formula & system & functional & remark & result \\
\hline
Ag_6 cluster on the clean W-terminated WC(0001) surface & lowest-energy geometry found, no chemical reaction with the support & DFT (PBEsol) & the same calculation in r2SCAN+rVV10 missed its lab check; a larger cell may hold a lower, longer shape & cluster binding energy per atom vs. separated adatoms on the surface (positive = bound) 0.14 eV; detachment energy of one atom to an isolated adatom 0.23 eV; ΔE per atom relative to bulk metal -0.08 eV; mean adsorption energy per atom relative to free atoms (positive = exothermic) 3.16 eV; splitting energy into 4-atom + 2-atom adsorbed clusters 0.49 eV; splitting energy into 3-atom + 3-atom adsorbed clusters 0.48 eV \\
Co_3 cluster supported on a WS2 monolayer & lowest-energy geometry found, no chemical reaction with the support & DFT (PBEsol) & the same calculation in r2SCAN+rVV10 missed its lab check; rests on an intact structure that is metastable against reacting with the surface & cluster binding energy per atom vs. separated adatoms on the surface (positive = bound) 0.55 eV; detachment energy of one atom to an isolated adatom 1.03 eV; ΔE per atom relative to bulk metal 2.11 eV; mean adsorption energy per atom relative to free atoms (positive = exothermic) 3.71 eV \\
Cu_3 cluster on uncovered β-Si3N4(0001) & lowest-energy geometry found, no chemical reaction with the support & DFT (PBEsol) & the same calculation in r2SCAN+rVV10 missed its lab check; the surface is metastable, as it has a lower form & cluster binding energy per atom vs. separated adatoms on the surface (positive = bound) 0.09 eV; detachment energy of one atom to an isolated adatom 0.05 eV; ΔE per atom relative to bulk metal 0.38 eV; mean adsorption energy per atom relative to free atoms (positive = exothermic) 3.70 eV \\
Ni_6 cluster supported on a MoSe2 monolayer & lowest-energy geometry found, no chemical reaction with the support & r2SCAN+rVV10 & this method missed its lab check & cluster binding energy per atom vs. separated adatoms on the surface (positive = bound) 0.23 eV; ΔE per atom relative to bulk metal 1.78 eV; mean adsorption energy per atom relative to free atoms (positive = exothermic) 3.07 eV \\
4-atom platinum nucleus on the clean TaC(100) surface & lowest-energy geometry found, no chemical reaction with the support & RPBE & the same calculation in r2SCAN+rVV10 missed its lab check & cluster binding energy per atom vs. separated adatoms on the surface (positive = bound) 0.41 eV; detachment energy of one atom to an isolated adatom 0.64 eV; ΔE per atom relative to bulk metal 0.26 eV; mean adsorption energy per atom relative to free atoms (positive = exothermic) 4.57 eV; splitting energy into 2-atom + 2-atom adsorbed clusters 0.67 eV \\
Ag_3 on NH-terminated TiN(111), NH filling every site of the next N layer & lowest-energy geometry found, no chemical reaction with the support & r2SCAN+rVV10 & this method missed its lab check; an idealized termination & cluster binding energy per atom vs. separated adatoms on the surface (positive = bound) 0.87 eV; detachment energy of one atom to an isolated adatom 1.19 eV; ΔE per atom relative to bulk metal 1.63 eV; mean adsorption energy per atom relative to free atoms (positive = exothermic) 1.54 eV \\
W 3-atom cluster on dimerized Si(100)-(2×1) carrying a single F on every dimer atom & most stable isomer identified, with any surface reaction & rev-vdW-DF2 & the same calculation in r2SCAN+rVV10 missed its lab check; an atom lies within the surface; it reacts with the surface, and a lower structure may well be missing & cluster binding energy per atom vs. separated adatoms on the surface (positive = bound) 1.47 eV; ΔE per atom relative to bulk metal 2.30 eV; mean adsorption energy per atom relative to free atoms (positive = exothermic) 6.43 eV \\
a 5-atom Ag cluster on θ-TaN(0001), with a full layer of NH in the places of the next N & lowest form found, unreacted with the surface & r2SCAN+rVV10 & this method missed its lab check; a larger cell may hold a lower, longer shape; the program warned about an electronic state; the slab's magnetism may be an artefact; an idealized termination & cluster binding energy per atom vs. separated adatoms on the surface (positive = bound) 1.25 eV; detachment energy of one atom to an isolated adatom 1.77 eV; ΔE per atom relative to bulk metal 1.39 eV; mean adsorption energy per atom relative to free atoms (positive = exothermic) 1.78 eV; splitting energy into 3-atom + 2-atom adsorbed clusters 1.37 eV \\
a 3-atom Ru cluster on bare tetragonal W2N(001), of the β-Mo2N type & lowest form found, unreacted with the surface & r2SCAN+rVV10 & this method missed its lab check; rests on an intact structure that is metastable against reacting with the surface; the slab's magnetism may be an artefact; the surface is metastable, as it has a lower form & cluster binding energy per atom vs. separated adatoms on the surface (positive = bound) 0.08 eV; detachment energy of one atom to an isolated adatom 0.46 eV; ΔE per atom relative to bulk metal 0.96 eV; mean adsorption energy per atom relative to free atoms (positive = exothermic) 5.71 eV \\
Au ad-cluster of 3 atoms on Ti(0001) & lowest-energy geometry found, no chemical reaction with the support & DFT (PBEsol) & the same calculation in r2SCAN+rVV10 missed its lab check; the program warned about an electronic state; the slab's magnetism may be an artefact & cluster binding energy per atom vs. separated adatoms on the surface (positive = bound) -0.01 eV; detachment energy of one atom to an isolated adatom 0.01 eV; ΔE per atom relative to bulk metal -0.95 eV; mean adsorption energy per atom relative to free atoms (positive = exothermic) 4.68 eV \\
2-atom cobalt nucleus on the clean MgO(100) surface & lowest-energy geometry found, no chemical reaction with the support & rev-vdW-DF2 & the same calculation in r2SCAN+rVV10 missed its lab check & cluster binding energy per atom vs. separated adatoms on the surface (positive = bound) 0.94 eV; detachment energy of one atom to an isolated adatom 1.88 eV; ΔE per atom relative to bulk metal 2.92 eV; mean adsorption energy per atom relative to free atoms (positive = exothermic) 2.26 eV \\
4-atom Pt nucleus on Pt(111) (homoepitaxy) & lowest-energy geometry found, no chemical reaction with the support & r2SCAN+rVV10 & this method missed its lab check; the program warned about an electronic state & cluster binding energy per atom vs. separated adatoms on the surface (positive = bound) 0.37 eV; detachment energy of one atom to an isolated adatom 0.43 eV; ΔE per atom relative to bulk metal 0.90 eV; mean adsorption energy per atom relative to free atoms (positive = exothermic) 5.21 eV; splitting energy into 2-atom + 2-atom adsorbed clusters 0.85 eV \\
Sn ad-cluster of 5 atoms on Mo(110) & lowest-energy geometry found, no chemical reaction with the support & RPBE & the same calculation in r2SCAN+rVV10 missed its lab check & cluster binding energy per atom vs. separated adatoms on the surface (positive = bound) 0.06 eV; detachment energy of one atom to an isolated adatom -0.06 eV; mean adsorption energy per atom relative to free atoms (positive = exothermic) 3.93 eV; splitting energy into 3-atom + 2-atom adsorbed clusters -0.10 eV \\
a 6-atom Ti cluster on α-cristobalite SiO2(101) with 4.9 single silanols per nm² & lowest form found, unreacted with the surface & HSE06+D3(BJ)//r2SCAN+rVV10 & the same calculation in r2SCAN+rVV10 missed its lab check; may include a change of the surface itself; rests on an intact structure that is metastable against reacting with the surface & cluster binding energy per atom vs. separated adatoms on the surface (positive = bound) 1.61 eV; mean adsorption energy per atom relative to free atoms (positive = exothermic) 2.62 eV; splitting energy into 4-atom + 2-atom adsorbed clusters 2.54 eV \\
W_2 cluster supported on a MoTe2 monolayer & lowest-energy geometry found, no chemical reaction with the support & HSE06+D3(BJ)//r2SCAN+rVV10 & the same calculation in r2SCAN+rVV10 missed its lab check; an atom lies within the surface; includes the cost of raising sunken adatoms to the surface; rests on an intact structure that is metastable against reacting with the surface & cluster binding energy per atom vs. separated adatoms on the surface (positive = bound) -2.61 eV; detachment energy of one atom to an isolated adatom -5.21 eV \\
Bi ad-cluster of 2 atoms on W(110) & lowest-energy geometry found, no chemical reaction with the support & DFT (PBEsol) & the same calculation in r2SCAN+rVV10 missed its lab check & cluster binding energy per atom vs. separated adatoms on the surface (positive = bound) -0.04 eV; detachment energy of one atom to an isolated adatom -0.08 eV; mean adsorption energy per atom relative to free atoms (positive = exothermic) 4.60 eV \\